PET-OMat-S (machine-learned potential) run on TaNb2Al12 [Cm] finished: heat of formation = -0.19 eV atom⁻¹
RPA@r²SCAN run on Au2CuBi [P4/mmm] finished: heat of formation = 0.04 eV atom⁻¹
LDA run on SrZnSn [P-6m2] finished: heat of formation = -0.54 eV atom⁻¹
PET-OMAD-S (machine-learned potential) run on Al7PN2Sb4 [R3m] finished: heat of formation = -0.10 eV atom⁻¹
PBEsol run on Al4SnSiTe2 [I-4] finished: heat of formation = -0.07 eV atom⁻¹
r²SCAN+rVV10 run on TaTiNbW4Cr [R-3m], R-3m order with 0% unlike pairs finished: heat of formation = 0.06 eV atom⁻¹
MS1 run on FeAlPb [I4mm] finished: heat of formation = 0.26 eV atom⁻¹
HSE06 run on Ca2BiI [Imma] (remark: doubtful: it includes the strain energy of another functional's geometry) finished: heat of formation = -1.27 eV atom⁻¹
PET-OMat-S (machine-learned potential) run on Lu2GeTe [I-42d] finished: heat of formation = -0.58 eV atom⁻¹
r²SCAN+rVV10 run on MgPt4Ni2Pd2 [Imm2] (remark: doubtful: it includes the strain energy of another functional's geometry) finished: heat of formation = -0.23 eV atom⁻¹
PBEsol run on ordered Sn0.5Ge0.5Se [R-3m] finished: heat of formation = -0.33 eV atom⁻¹
r2SCAN run on Sr3Ta2ZrO9 [P-3m1] finished: heat of formation = -3.27 eV atom⁻¹
r2SCAN run on Hf4WIn3 [P4/mmm] (remark: doubtful: it includes the strain energy of another functional's geometry) finished: heat of formation = -0.15 eV atom⁻¹
BEEF-vdW run on Ba2CoLiN [P4/mmm] finished: heat of formation = -0.20 eV atom⁻¹
PET-MAD-S 1.6 (machine-learned potential) run on Al4As3Sb [R3m] finished: heat of formation = -0.50 eV atom⁻¹
BLYP run on Ta2NbW2Mo4 [C2/m] (remark: doubtful: it includes the strain energy of another functional's geometry) finished: heat of formation = -0.11 eV atom⁻¹
PBEsol run on Sc2GeO2 [I4/mmm] finished: heat of formation = -2.44 eV atom⁻¹
r²SCAN-L run on CuSbSe [Pmn21] (remark: doubtful: it includes the strain energy of another functional's geometry) finished: heat of formation = -0.10 eV atom⁻¹
optB86b-vdW run on Ru2RhAl4 [R-3m] finished: heat of formation = -0.61 eV atom⁻¹
PBEsol run on Cu8Ga [I4/mmm] finished: heat of formation = -0.05 eV atom⁻¹
LDA run on Nb3Zn2 [I4/mmm] (remark: doubtful: it includes the strain energy of another functional's geometry) finished: heat of formation = 0.09 eV atom⁻¹
WC run on Fe6AlSn [P4/mmm] finished: heat of formation = -0.07 eV atom⁻¹
PBEsol run on ScAuLiAl [F-43m] finished: heat of formation = -0.69 eV atom⁻¹
optPBE-vdW run on Ga8P4As3Sb [P3m1] finished: heat of formation = -0.31 eV atom⁻¹
SOGGA run on CoIn4Cu5 [P3m1] finished: heat of formation = 0.31 eV atom⁻¹
rMS-RPBEl run on Na2MgHgF6 [R3], R3 site ordering, fraction of unlike pairs = 50% (remark: doubtful: it includes the strain energy of another functional's geometry) finished: heat of formation = -2.40 eV atom⁻¹
r2SCAN run on C3H9Br2IO [C2/c] finished: heat of formation = -0.31 eV atom⁻¹
PBEsol run on MgCuGaTe3 [Cm] finished: heat of formation = -0.40 eV atom⁻¹
RPA@PBEsol run on Fe5Ir [Cmmm] (remark: doubtful: it includes the strain energy of another functional's geometry) finished: heat of formation = -0.06 eV atom⁻¹
BEEF-vdW run on Mg8Pt4Pd2ZnCu [P2/m] finished: heat of formation = -0.67 eV atom⁻¹
HSE06 run on CuVAl [I4mm] (remark: doubtful: it includes the strain energy of another functional's geometry) finished: heat of formation = -0.17 eV atom⁻¹
revTPSS run on In2Ga2GeO8 [C2/m] (remark: doubtful: it includes the strain energy of another functional's geometry) finished: heat of formation = -1.71 eV atom⁻¹